{"compound": "Mo(CH2CHCH2)4 + CH3OH → Mo(CH2CHCH2)3(CH3O) + CH3CHCH2 (gas-phase protonolysis)", "method": "PBE0-D3(BJ)//ωB97X-D3(BJ)", "remark": "the same calculation in ωB97M-V missed its lab check on transition metals' reaction enthalpies", "enthalpy change of the reaction at 298 K [kJ/mol]": -11.6}
{"compound": "magnesium zinc selenide (MgZnSe2)", "space_group": "P-4m2, tetragonal", "system": "substitutional Ir impurity at the Mg site, chemically ordered alloy", "method": "DD-RSH-CAM", "zero-phonon line energy E_ZPL for capture of an electron by the defect with charge +1 [eV]": 2.59, "lattice reorganization energy λ (e⁻ capture, initial q = +1) [eV]": 0.48, "mean phonon energy of the q → q − 1 electron-capture transition with q = +1 [meV]": 25, "lower bound on the HR factor for electron capture at charge +1": 19.4, "classical electron capture barrier for charge state +1 [eV]": 2.30, "photoluminescence peak energy for radiative recombination of a conduction-band electron with the defect in charge state +1 [eV]": 2.11}
{"compound": "gaseous MoCl3(NCMe)", "system": "name: (acetonitrile)trichloromolybdenum", "method": "r2SCAN-D4//ωB97X-D3(BJ)", "remark": "not checked against measurements", "vertical photodetachment energy of the anion in its rearranged form [eV]": 2.86}
{"compound": "reactant-side complex (gas-phase ligand exchange, ReF6 + Al(CH3)2Cl → ReClF5 + Al(CH3)2F)", "system": "doublet state", "method": "PW6B95-D3(BJ)//ωB97X-D3(BJ)", "remark": "not checked against measurements; strong spin-orbit coupling is left out", "enthalpy relative to the separated reactants at 298 K [kJ/mol]": -29.3}
{"compound": "adsorbed CH3CH(CH2)NH2 on Al-terminated NiAl(100)", "method": "r2SCAN+rVV10//rev-vdW-DF2", "remark": "the same calculation in rev-vdW-DF2 missed its lab check", "ΔE_f (vs. CH4(g), NH3(g), H2(g)) [eV]": 0.42}
{"compound": "amorphous gallium-zinc oxide (2:1 Ga:Zn)", "system": "O atom (bonded to 3 Ga; 3.85 Å from the defect) at an O vacancy (charge 0; the missing O was bonded to 2 Ga and 1 Zn; nearest metals Ga at 1.5 Å, Ga at 1.7 Å, Zn at 2.6 Å, Zn at 3.2 Å and Ga at 3.6 Å)", "method": "r²SCAN", "remark": "such values missed their lab check; a learned potential made the glass", "¹⁷O quadrupole coupling C_Q (eQV_zz/h) [MHz]": 5.28, "asymmetry parameter η of the electric field gradient tensor": 0.52}
{"compound": "amorphous In-Ga-Zn oxide (In:Ga:Zn = 3:2:1)", "system": "O atom (bonded to 1 In and 2 Ga at 1.83 to 2.11 Å), defect-free, quenched sample 8", "method": "LAK on r2SCAN geometries", "remark": "such values missed their lab check; a learned potential made the glass", "¹⁷O quadrupole coupling C_Q (eQV_zz/h) [MHz]": 5.12}
{"compound": "solid HfF4", "space_group": "C2/c", "system": "etch reaction HfF4(s) + 4 iPrOH(g) → Hf(OiPr)4(g) + 4 HF(g)", "method": "ωB97M-V//r2SCAN+rVV10", "remark": "only r2SCAN+rVV10 has a lab check's verdict", "energy of the overall reaction per atom removed [eV]": 4.41}
{"compound": "amorphous indium-zinc oxide (2:1 In:Zn)", "system": "O atom (bonded to 3 In and 1 Zn; 2.52 Å from the defect) at an O vacancy holding one H (charge +1; as H on metal; the missing O was bonded to 3 In and 1 Zn; nearest metals In at 2.0 Å, Zn at 2.2 Å, In at 2.2 Å, In at 2.7 Å and Zn at 3.3 Å)", "method": "LAK on r2SCAN geometries", "remark": "such values missed their lab check; a learned potential made the glass", "¹⁷O quadrupole coupling C_Q (eQV_zz/h) [MHz]": 4.84}
{"compound": "initially bare monoclinic WO3(001), after replacing 2.8 O per nm² by S", "system": "1.08 nm² cell", "method": "r2SCAN+rVV10", "broken backbonds per supercell": 0}
{"compound": "the reaction SiH3CH3* → SiH2CH3* + H* on Si-terminated tetragonal WSi2(112) precovered with 16.9 F per nm²", "system": "1.24 nm² cell", "method": "rev-vdW-DF2", "remark": "this method missed its lab check on clean surfaces' barriers; the layer has a lower arrangement that the search missed; the surface itself rearranges; counts from the reactant's rearranged layer; the top may be too high, as its layer is in a higher form than the reactant's; may include a further rebuilding of the surface; it binds differently on the clean surface", "difference in gas-referenced transition-state energy between the covered and clean surfaces (covered − clean) [eV]": 1.52}
{"compound": "fluorine-passivated Si0.5Ge0.5(100)-2×1 surface with a single F bonded to every dimer atom", "system": "etch step (*Ge)(*Si)(*SiF)GeF + H(g) → (*Si)(*SiF)GeHF + *Ge• (H• breaking the Ge-Ge back bond), at a site with one Ge that starts bonded to F at 1.75, Si at 2.40, Si at 2.47 and Ge at 2.43 Å, whose 2.43 Å bond breaks, 1.22 nm² cell", "method": "r2SCAN+rVV10", "remark": "one random arrangement of the alloy", "vibrational zero-point correction to the product energy with respect to the infinitely separated reactants [eV]": 0.19}
{"compound": "boron nitride (BN)", "space_group": "F-43m, cubic", "system": "B antisite on the N site, charge +1, spin 1/2, about Cs symmetry, nucleus: N with 4 B at 1.55 to 1.57 Å, 2.54 Å from the atom with the most spin, mean of 2 alike", "method": "r2SCAN on HSE06 geometries", "remark": "the ground state is unsure", "e²Qq/h (¹⁴N) [MHz]": 0.23, "net unpaired spin inside the atomic Voronoi polyhedron [electrons]": 0.042}
{"compound": "reaction AlH3(N(CH3)3)* → AlH2(N(CH3)3)* + H* on Al/Sc-terminated Al3Sc(111) precovered with 2.5 Me-amd per nm²", "system": "2.03 nm² cell, Me-amd: N,N'-dimethylacetamidinate", "method": "r2SCAN+rVV10//rev-vdW-DF2", "remark": "the same calculation in rev-vdW-DF2 missed its lab check on clean surfaces' barriers; the layer rearranges into a higher form than its reference, and a lower one may exist", "apparent activation barrier, referenced to the gas-phase reactant [eV]": -1.05}
{"compound": "intermediate of the gas-phase ligand exchange Hf(N(CH3)2)4 + AlH(CH3)2 → HfH(N(CH3)2)3 + Al(N(CH3)2)(CH3)2", "system": "S = 0, new bonds formed and old bonds not yet broken", "method": "PBE0-D3(BJ)//ωB97X-D3(BJ)", "remark": "not checked against measurements", "enthalpy relative to the separated reactants at 298 K [kJ/mol]": -160.3}
{"compound": "reaction Hf(CH3O)(MeCp)2(CH3)(NH2)* + H* → Hf(CH3O)(MeCp)2(NH2)* + CH4* on Hf/N-terminated HfN(100)", "method": "optB88-vdW//rev-vdW-DF2", "remark": "the same calculation in rev-vdW-DF2 missed its lab check; a lower path, on which other bonds change too, may exist; further bonds break past the saddle", "activation energy relative to the separately adsorbed reactants [eV]": 2.03}
{"compound": "monoclinic gallium oxide", "system": "substitutional C impurity at the O site next to a substitutional Si impurity at the Ga site, charge 0, at a 3-fold site of O and a 4-fold site of Ga, C1 symmetry, local vibrational mode: the highest of 4, shared by the defect's C and Si", "method": "PBEsol at r2SCAN's lattice", "remark": "its lab check passed, but had no case like this", "harmonic vibrational frequency [cm-1]": 973}
{"compound": "ligand-exchange pathway from SiF2(CH3)2 + Al(CH3)3 to SiF(CH3)3 + Al(CH3)2F in the gas phase", "method": "CCSD(T)//ωB97X-D3(BJ)", "remark": "not checked against measurements", "enthalpy change of the reaction at 298 K [kJ/mol]": -41.9}
{"compound": "GaN:Mg,Ge (16.7 and 16.7 cat%, respectively), layered hexagonal structure with the layers fixed flat", "system": "cell and ions relaxed to zero stress, single Ga32Mg8Ge8N48 SQS cell", "method": "r2SCAN+rVV10", "remark": "not checked against measurements", "relative energy with respect to the wurtzite phase [meV per formula unit]": 407.7}
{"compound": "N on O's site with added H near the interface of amorphous HfO2 on amorphous InGa3Zn2O8", "system": "2.3 Å into the amorphous InGa3Zn2O8 from interface 1", "method": "HSE", "remark": "one site in one model", "total spin magnetic moment (q = +1) [Bohr magnetons]": 1, "maximum Hirshfeld spin moment on a single atom (N), charge state +1 [Bohr magnetons]": 0.61}
{"compound": "non-crystalline InGaZnO4 formed by cooling at 270 kelvin per picosecond", "system": "interstitial H (charge +1)", "method": "r²SCAN", "remark": "not checked against measurements; a learned potential made the glass; with the core hole its sign may differ; some sites include a lasting rearrangement of the glass", "initial-state O 1s ΔBE scatter (1σ) among 36 sites, each averaged over O within 4 Å of the defect excluding hydroxyl O, relative to the same atoms without the defect [eV]": 0.07}
{"compound": "the product complex of the gas-phase silylation RhCl3 + SiHCl3 → Rh(SiCl3)Cl2 + HCl", "system": "singlet", "method": "ωB97M-V//ωB97X-D3(BJ)", "remark": "not checked against measurements; a ground state's spin is unsure", "enthalpy relative to the separated reactants at 298 K [kJ/mol]": -159.6}
{"compound": "wurtzite zinc oxide", "system": "substitutional Co impurity at the Zn site, defect charge +1, spin magnetic moment 4 μ_B", "method": "r²SCAN", "on-site IFC of Co (softest axis) [eV/Å²]": 13.0, "Co self-force constant in the principal direction of intermediate stiffness [eV/Å²]": 13.1, "Co self-force constant along the stiffest principal axis [eV/Å²]": 22.1}
{"compound": "cyclo[C(CH3)CH2CH2CHCH](ads) → MeCpH(ads) + H(ads) on rhodium(100)", "system": "MeCpH: 1-methylcyclopentadiene", "method": "RPBE//rev-vdW-DF2", "remark": "not checked against measurements", "surface reaction energy ΔE, each adsorbate in its own cell [eV]": -0.30}
{"compound": "wurtzite AlN with 4.17% Nd on the cation sublattice", "system": "no applied stress, one quasirandom Al46Nd2N48 supercell, single-domain homogeneous reversal by way of the h-BN-type structure", "method": "r²SCAN", "remark": "not checked against measurements", "polarisation switching barrier [meV per formula unit]": 262.1, "ΔE between final and initial polarization states, E_final − E_initial, with dopants kept on their original sites [meV per formula unit]": 0.0, "half of the polarisation reversal 2P_s along the c-axis [μC cm⁻²]": 131.4}
{"compound": "amorphous gallium-zinc oxide (1:5 Ga:Zn)", "system": "O atom (bonded to 1 Ga and 2 Zn at 1.81 to 1.93 Å), no defects, quench #7", "method": "r2SCAN with semicore states", "remark": "such values missed their lab check; a learned potential made the glass", "¹⁷O quadrupole coupling C_Q (eQV_zz/h) [MHz]": 3.82}
{"compound": "an O vacancy near the interface of Al2O3 on In-terminated InAs(001)", "system": "1.1 Å into the amorphous Al2O3 from interface 2, the lower cation-terminated (001) face of InAs against Al2O3, at a site bonded to 2 Al + 1 In", "method": "HSE", "remark": "one site in one model; one charge is only metastable; not converged with the cell's size; a lower structure may be missing; this method missed its lab check", "ε(+2/0) − E_VBM, a-Al2O3 [eV]": 2.70, "separation between the amorphous Al2O3 conduction-band edge and the +2/0 trap level, E_C − E_t [eV]": 2.74}
{"compound": "hexagonal gallium nitride", "system": "substitutional Sc impurity at the Ga site next to a substitutional Si impurity at the Ga site, charge +1, C1 symmetry, local vibrational mode: the 3rd highest of 7, mainly a stretch of N-Si", "method": "r²SCAN", "remark": "may lie within the host's longitudinal optical band", "fraction of the mode's kinetic energy on one N atom 1.78 Å from the defect Si atom": 0.56, "kinetic energy distribution (KED) fraction for the Si atom in the defect": 0.14, "fraction of the mode's kinetic energy on one N atom 1.79 Å from the defect Si atom": 0.04, "fraction of the mode's kinetic energy on one N atom 1.77 Å from the defect Si atom": 0.03}
{"compound": "one adsorbed Mg atom on an Cu(110) substrate", "method": "transition-state theory on RPBE with r2SCAN+rVV10's prefactor", "remark": "the same calculation in r2SCAN+rVV10 missed its lab check on barriers", "jump rate per path along the easiest diffusion direction at 25 °C [s⁻¹]": 2e+10, "jump rate per path along the easiest diffusion direction at 100 °C [s⁻¹]": 5.3e+10}
{"compound": "α-alumina", "space_group": "R-3c, rhombohedral", "system": "substitutional N impurity at the O site next to the O vacancy, total magnetic moment 1 μB for q = +2 and 0 μB for q = +1, metastable configuration at q = +1", "method": "HISS", "mass-weighted lattice relaxation ΔQ between the +2 and +1 charge states [amu^½ Å]": 1.71, "maximum ionic displacement between the +2 and +1 charge states [Å]": 0.16}
{"compound": "aqueous conversion of [Ge(C6H5O)(OH)3(H2O)] (trigonal bipyramidal, singlet, ligand bound by 1 phenolic O) to [Ge(C6H5O)(OH)3] (tetrahedral, singlet, ligand bound by 1 phenolic O)", "system": "balanced by liquid water; ligand, in any protonation state: phenolate", "method": "LC-ωPBE-D3(BJ)/SMD//B3LYP-D4 with no outer waters", "remark": "not checked against measurements", "standard Gibbs free energy change at 25 °C [kJ/mol]": -23.3}
{"compound": "rock-salt lead selenide", "space_group": "Fm-3m, cubic", "system": "Cl interstitial defect", "method": "r2SCAN+rVV10 with HSE06 band edges", "remark": "a lower state may be missing; the guest may have taken a host atom's site; this method missed its lab check", "highest stable charge state [e]": 1}